First-principles data

Crystal; Space group; System; Method; Remark; Result
host O atom near the interface of a-Al2O3 on a-In3GaZn2O8; -; 0.6 Å into the amorphous In3GaZn2O8 from interface 2, total charge +1, reaction: O-H → H on another O, sought towards the channel's middle; r2SCAN; "one path at one site in one model; not checked against measurements"; "forward barrier 0.21 eV; reverse barrier 0.57 eV; reaction energy (final less initial state) -0.35 eV"
SiCl3OCH(CH2N(CH3)2)(CH3)* on NiSi2(111) (Si-terminated); -; -; detailed balance with unit sticking on optB88-vdW//rev-vdW-DF2; the same calculation in rev-vdW-DF2 missed its lab check on binding energies; "log10 of the desorption rate constant in s⁻¹ (200 °C) 6.3; log10 of the desorption rate constant in s⁻¹ (300 °C) 8.4; log10 of the desorption rate constant in s⁻¹ (400 °C) 9.9"
SiHCl3 + SiH3N(CH3)2 → SiCl3N(CH3)2 + SiH4 (gas-phase ligand exchange); -; -; PW6B95-D3(BJ)//ωB97X-D3(BJ); not checked against measurements; reaction enthalpy at 298 K -31.6 kJ/mol
H_i in a-In-Ga-Zn-O (In:Ga:Zn = 2:1:1); -; sample #3 (171 atoms), Fermi level at the CBM, relative to ½H2; DD-PBE0; "a learned potential made the glass; not checked against measurements"; "formation energy at the most stable site (charge +1) -1.02 eV; formation energy at the most stable site (charge -1, counting only the hydride at -1) 0.44 eV; formation energy at the most stable site (charge -1, as a hydroxyl beside two trapped electrons) 0.06 eV"
hydroxylated alpha-Al2O3 (0001) carrying 15.3 × 10¹⁴ bridging OH/cm²; -; band of the bend of OH bonded to two Al (one mode per cell) at the reacting site after the step O-HfCl3* + H2O → O-HfCl2(OH)* + HCl (earlier: HfCl4 binds at O-H and loses Cl as HCl), computational cell 1.4 nm² in area; rev-vdW-DF2; "not checked against measurements; the product may have lower forms"; infrared intensity (per cell, field normal to the surface) 14 km/mol
a free-standing (111) film of 8 cation layers cut from monoclinic (P21/c) ZrO2; -; in-plane lattice relaxed, with areas as cut, bare; r2SCAN+rVV10; "not checked against measurements; the k-mesh can miss a band edge"; electron affinity (from the bulk band edge, mean of both faces) 3.08 eV
amorphous InGaZnO4 of low density (4.75 g/cm³); -; "O atom (bonded to 1 In, 1 Ga and 1 Zn; to 2 In, 1 Ga and 1 Zn without the defect; 2.36 Å from the defect) at an O vacancy (charge +2; the missing O was bonded to 2 In and 1 Zn; nearest metals In at 2.2 Å, Zn at 2.3 Å, In at 2.4 Å, Ga at 3.2 Å and In at 3.5 Å)"; HSE06 on r2SCAN geometries; "such values missed their lab check; a learned potential made the glass; includes a lasting rearrangement of the glass"; quadrupole coupling C_Q of ¹⁷O 5.13 MHz
gas-phase dissociation GeH3Ph⁺ → GeH2Ph⁺ + H; -; -; ωB97M-V//ωB97X-D3(BJ); not checked against measurements; dissociation energy at 0 K 1.36 eV
amorphous Si3N4 with 4.3 NH2 and 4.3 NH per nm²; -; "HfCl4 adsorbed on a full inhibitor layer of pivalic acid (bound by tBuCOOH + NH2* → C5H9O2* + NH3; 3.4 per nm²), 1.16 nm² cell"; transition-state theory on HSE06-D3(BJ)//r2SCAN+rVV10; "not checked against measurements; one patch of a glass that a learned potential made; the slab has a lower form; with estimated vibrations"; log10 of the rate constant of molecular desorption in s⁻¹ (150 °C) 12.4
α-quartz GeO2; -; B interstitial defect; r2SCAN; the guest may have taken a host atom's site; distance from the B atom to its nearest neighbour, O (charge +1) 1.35 Å
partially F-substituted Si(111):H (one H per top Si atom, 2.6 H nm⁻² exchanged for F); -; periodic surface cell, 1.15 nm² in area; r2SCAN+rVV10; -; number of broken back bonds in the cell 0.0
w-GaN:(Mg,O) with Mg substituting 4.17% of cations and O substituting 4.17% of anions; -; cell and ions relaxed to zero stress, single Ga46Mg2N46O2 SQS cell; r2SCAN+rVV10; not checked against measurements; electromechanical coupling kt² 1.9 %
amorphous multicomponent oxide with In, Ga and Zn cations in a mole ratio of 1:3:2; -; "O atom (bonded to 2 Ga and 1 Zn; 3.87 Å from the defect) at interstitial H (charge -1; as a hydroxyl; nearest metals Zn at 2.5 Å, In at 2.7 Å, Ga at 2.8 Å, In at 2.8 Å and In at 3.0 Å)"; r2SCAN; "such values missed their lab check; a learned potential made the glass; metals trap two of the electrons, and in HSE06 such forms are almost never as stable as charge +1; includes a lasting rearrangement of the glass"; "quadrupole coupling C_Q of ¹⁷O 5.33 MHz; field-gradient asymmetry η 0.62"
non-crystalline In-Ga oxide of metal composition In:Ga = 3:1; -; "In atom (bonded to 6 O; 2.92 Å from the defect) at interstitial H (charge +1; as a hydroxyl; nearest metals In at 2.6 Å, In at 2.7 Å, In at 2.8 Å, In at 2.9 Å and In at 3.0 Å)"; HSE06 on r2SCAN geometries; "such values missed their lab check, which had only other elements; a learned potential made the glass; includes a lasting rearrangement of the glass"; quadrupole coupling C_Q of ¹¹⁵In -124 MHz
hydroxylated monoclinic HfO2(001), with 7.6 bridging OH per nm²; -; "reaction O-H* + (O)2Hf(NEtMe)2* → (O)3Hf(NEtMe)* + HNEtMe (later ligand exchange; following O-H* + Hf(NEtMe)4 → O-Hf(NEtMe)3* + HNEtMe and then O-H* + O-Hf(NEtMe)3* → (O)2Hf(NEtMe)2* + HNEtMe; the grafted Hf is bonded to three O of the surface), 1.06 nm² cell"; ωB97M-V//r2SCAN+rVV10; "r2SCAN+rVV10 missed its lab check on barriers; may be largely strain"; "activation barrier 0.99 eV; reverse barrier (from the adsorbed products) 1.31 eV; overall barrier (largest rise from any state to a later one, desorption included) 1.36 eV"
amorphous SiO2 with 4.1 OH per 100 Å² of surface; -; "reaction [C4H9O3P]H* + HfCp2Me2 → [C4H9O3P]Hf(C5H5)2Me* + CH4 (HfCp2Me2 = bis(cyclopentadienyl)dimethylhafnium) at a full inhibitor layer of butylphosphonic acid (bound by BuPO3H2 + OH* → PC4H10O3* + H2O; 3.4 per nm²), less one molecule per cell,, in-plane cell area 1.45 nm², pressure of the gas 10 Pa"; transition-state theory on ωB97M-V//r2SCAN+rVV10; "not checked against measurements; one patch of a glass that a learned potential made; the slab has a lower form; with estimated vibrations"; "Arrhenius activation energy of the reaction from the adsorbed state (250 °C) 0.63 eV; log10 of the rate constant of the reaction from the adsorbed state in s⁻¹ (250 °C) 5.6; log10 of the reverse rate constant in s⁻¹ (250 °C) -16.6; Arrhenius activation energy of desorption of the gaseous product (250 °C) 0.21 eV; log10 of the rate constant of desorption of the gaseous product in s⁻¹ (250 °C) 10.5; log10 of the reaction probability per collision (250 °C) -4.3"
the reaction Si3H8* → SiH3SiHSiH3* + H* on Ni/Si-terminated NiSi(111) precovered with 2.6 Si per nm²; -; 1.16 nm² cell; harmonic transition-state theory on optB88-vdW//rev-vdW-DF2; the same calculation in rev-vdW-DF2 missed its lab check on clean surfaces' barriers; "log10 of the forward rate constant in s⁻¹ (200 °C) 8.9; log10 of the forward rate constant in s⁻¹ (300 °C) 9.4; log10 of the forward rate constant in s⁻¹ (400 °C) 9.7; log10 of the backward rate constant in s⁻¹ (300 °C, per site at unit coverages) 3.1; log10 of the reaction probability per collision from the gas (300 °C) -1.7"
4H-SiC; -; substitutional Se impurity at the C site, 4H polytype, hexagonal C site, neutral charge state, defect concentration 1 × 10²⁰ cm⁻³, orientationally averaged; PBEsol (partly with r2SCAN force constants) + T-matrix and Boltzmann transport; "the same calculation in r2SCAN missed its lab check; from a small supercell, whose images affect the defect strongly"; "lattice thermal conductivity at 300 K (with only the defect's mass change) 183 W/(m K); lattice thermal conductivity at 300 K (with only the defect's force-constant change) 236 W/(m K)"
gaseous AsFBr2; -; name: dibromofluoroarsine; binary-encounter-Bethe (BEB) theory on Hartree-Fock orbitals with an ωB97M-V threshold; not checked against measurements; "peak total electron-impact ionization cross section 11.5 Å²; electron energy at the peak of the ionization cross section 69 eV"
bare TiN(100); -; "I atom (bonded to Ti of the surface; one of 2 alike) of intact adsorbed SiH2I2, coverage 0.86 per nm²"; RPBE ΔSCF on r2SCAN+rVV10 geometries; "not checked against measurements; partly dissociated, with a bond stretched by over 18%"; core-level I 3d5/2 binding-energy shift (relative to I bonded to Si in gaseous SiH2I2, after adding the adsorbate-free surface's work function) -4.54 eV
dissociation of adsorbed SiH2 into adsorbed SiH and H on Mo(110); -; -; harmonic transition-state theory on optB88-vdW//rev-vdW-DF2; the same calculation in rev-vdW-DF2 missed its lab check on barriers; "log10 of the forward rate constant in s⁻¹ (200 °C) 11.5; log10 of the forward rate constant in s⁻¹ (300 °C) 11.7; log10 of the forward rate constant in s⁻¹ (400 °C) 11.9; log10 of the backward rate constant in s⁻¹ (300 °C, per site at unit coverages) 8.7"
reaction RuCl2(CO)3* + AlH2* → RuCl(CO)3* + AlH2Cl* on the Al-terminated RuAl(100) surface; -; -; harmonic transition-state theory on rev-vdW-DF2; "this method missed its lab check on barriers; only an estimate, as no saddle converged"; "log10 of the forward rate constant in s⁻¹ (200 °C, per site at unit coverages) 6.1; log10 of the forward rate constant in s⁻¹ (300 °C, per site at unit coverages) 7.4; log10 of the forward rate constant in s⁻¹ (400 °C, per site at unit coverages) 8.2; log10 of the backward rate constant in s⁻¹ (300 °C, per site at unit coverages) -0.3"
hexagonal La2O3; -; Zn interstitial defect; r2SCAN with HSE06 band edges; a lower state may be missing; "zero phonon line (hole capture at charge 0) 3.45 eV; relaxation energy (hole capture at charge 0) 1.37 eV; mean phonon energy (hole capture at charge 0) 43 meV; classical barrier to nonradiative capture (hole capture at charge 0) 0.80 eV; emission width at 300 K (hole capture at charge 0) 0.69 eV"
rutile TiO2 supercell (8 formula units) with 1 Sr substituting for Ti and 2 F for O; -; lowest-energy config. found, zero-stress cell, s.g. Imm2, ideal-rutile axes a ≤ b, monodomain, const. strain, 0 K; PBEsol; "the same calculation in r2SCAN+rVV10 missed its lab check; undoped rutile TiO2 comes out much too soft"; "mean static permittivity 35.5; static permittivity along a 37.0; static permittivity along b 37.0; static permittivity along c 32.5"
Na3Pt4Ge4; I-43m; r2SCAN structure; HSE06 + Boltzmann transport with a constant mean free path; the same calculation in r2SCAN missed its lab check; ordinary weak-field Hall coefficient at 295 K (negative if electron-like) 3.17 ×10⁻¹⁰ m³/C
nickel-doped ZrO2, antipolar orthorhombic phase (Pbca), 3.12% of cation sites doped, 1.56% of oxygen sites vacant as compensation; -; cell and ions relaxed to zero stress, single Zr31NiO63 SQS cell; HSE06 on r2SCAN+rVV10 geometries; not checked against measurements; energy relative to the polar Pca21 phase 1.0 meV per formula unit
gaseous Ru(dmbd)(CO)2; -; name: dicarbonyl(2,3-dimethylbutadiene)ruthenium; ωB97M-V//ωB97X-D3(BJ); -; "change in the cation's energy on relaxing from the neutral's geometry -1.10 eV; change in the anion's energy on relaxing from the neutral's geometry -0.23 eV"
MeOH adsorbed on AlN(0001), with NH2 on three in four of the top Al atoms and NH3 on the rest; -; intact molecule, surface coverage 1.00 nm^-2; HSE06-D3//r2SCAN+rVV10; "not checked against measurements; the slab has an unscreened polarization field"; adsorption energy (negative if bound) -0.41 eV
hydroxylated bixbyite In2O3(111), with 3.4 bridging OH per nm², after replacing 3.4 OH per nm² by Br; -; reaction OH(surface) + HBr(g) → Br(surface) + H2O(g), periodic surface cell, 1.78 nm² in area; r2SCAN+rVV10; not checked against measurements; "mean reaction energy (from zero up to this coverage) -0.87 eV; mean reaction energy (from 2.3 per nm² up to this coverage) -0.40 eV"
anatase-phase TiO2 with tungsten substituting for 2 of the titanium atoms and 1 titanium vacancy in 8 formula units; -; lowest-energy configuration found, zero stress, space group P2; r2SCAN+rVV10; not checked against measurements; "share of O in the valence band edge 0.98; share of Ti in the conduction band edge 0.61; share of W in the conduction band edge 0.28; share of O in the conduction band edge 0.10"
amorphous-phase TiSi2O6; -; reaction Ti-O + H2O → Ti-OH + H-O of one molecule with one Ti-O bond, for cleavage of one typical Ti–O bond of length 1.79 Å, Ti center bound to 4 O, departing O bound to 1 Si and 1 Ti, Ti–O–Si angle 165°; PBE0-D3(BJ) on r2SCAN+rVV10 geometries; a learned potential made the glass; "theoretical gap of the cell at Γ (before the molecule comes) 5.76 eV; theoretical gap of the cell at Γ (with the molecule beside it, before it reacts) 5.85 eV"
gaseous FeI; -; name: iron monoiodide; r2SCAN-D4//ωB97X-D3(BJ); "not checked against measurements; probably a little low, as the bonds to iodine come out too short"; anion vertical detachment energy 1.86 eV